Calculated properties

1. 4H-SiC [P63mc], As on Si's site next to O on C's site, in its lowest form at each charge: HSE06 (remark: the pair may not be bound; its two charges lie on unlike sites or axes; not checked against measurements) transition level above the valence band top at a hydrostatic volume change of -1.5% (+3/+2) 0.098 eV, transition level above the valence band top at a hydrostatic volume change of +1.5% (+3/+2) 0.035 eV, transition level above the valence band top at -2% biaxial strain in the (001) plane (+3/+2) 0.227 eV
2. monoclinic HfO₂ [#14], F–N complex (F(O)–Nᵢ), global-minimum configuration found for each charge state: HSE06 (remark: the pair may not be bound; the supercell may bias an open shell's anisotropy; not checked against measurements) transition level above the valence band top at a hydrostatic volume change of -1.5% (+3/+2) 1.830 eV, transition level above the valence band top at a hydrostatic volume change of +1.5% (+3/+2) 1.952 eV, transition level above the valence band top at -2% biaxial strain in the (001) plane (+3/+2) 1.885 eV, transition level above the valence band top at +2% biaxial strain in the (001) plane (+3/+2) 1.961 eV, transition level above the valence band top at -1% strain under uniaxial stress along [100] (+3/+2) 1.883 eV, transition level above the valence band top at +1% strain under uniaxial stress along [100] (+3/+2) 1.882 eV
3. diamond cubic Si, As–Zn complex (AsSi–ZnSi), global-minimum configuration found for each charge state: HSE06 transition level above the valence band top at a hydrostatic volume change of -1.5% (0/-1) 0.322 eV, transition level above the valence band top at a hydrostatic volume change of +1.5% (0/-1) 0.335 eV, transition level above the valence band top at -2% biaxial strain in the (001) plane in the most favourable orientation (0/-1) 0.311 eV, transition level above the valence band top at +2% biaxial strain in the (001) plane in the most favourable orientation (0/-1) 0.238 eV, transition level above the valence band top at -1% strain under uniaxial stress along [110] in the most favourable orientation (0/-1) 0.308 eV, transition level above the valence band top at +1% strain under uniaxial stress along [110] in the most favourable orientation (0/-1) 0.319 eV
4. wurtzite AlN, Ta-for-Al substitution (TaAl), global-minimum configuration found for each charge state: HSE06 (remark: not checked against measurements) transition level above the valence band top at a hydrostatic volume change of -1.5% (+2/+1) 3.330 eV, transition level above the valence band top at a hydrostatic volume change of +1.5% (+2/+1) 3.335 eV, transition level above the valence band top at -2% biaxial strain in the (001) plane (+2/+1) 3.564 eV, transition level above the valence band top at +2% biaxial strain in the (001) plane (+2/+1) 3.113 eV, transition level above the valence band top at -1% strain under uniaxial stress along [100] in the most favourable orientation (+2/+1) 3.362 eV, transition level above the valence band top at +1% strain under uniaxial stress along [100] in the most favourable orientation (+2/+1) 3.271 eV